## RuBiO$_4$ (Cmcm)
r²SCAN results
DOS near E$_F$ (about ±0.4 eV): 0.393 states/eV per atom
spin polarisation near the Fermi level: 40.77 %
maximum spin magnetic moment on a single atom: 0.667 μB

## La$_2$FeZnO$_6$ (R$\bar{3}$), Ti on the La site, 1 out of 8
r²SCAN+rVV10 results
remark: doubtful: the cells may differ in a second way, such as a distortion that only some of them made, so their differences needn't come from the stated change
DOS near E$_F$ (about ±0.4 eV): 0.095 states/eV per atom
spin polarisation near the Fermi level: 68.38 %

## RhPt$_2$Ni$_5$ (I4/mmm)
HSE results
DOS near E$_F$ (about ±0.4 eV): 0.389 states/eV per atom
spin polarisation near the Fermi level: -38.35 %
maximum spin magnetic moment on a single atom: 1.242 μB

## Zr$_3$Hf$_3$Ge$_2$P (P$\bar{6}$2m)
r²SCAN results
DOS near E$_F$ (about ±0.4 eV): 0.341 states/eV per atom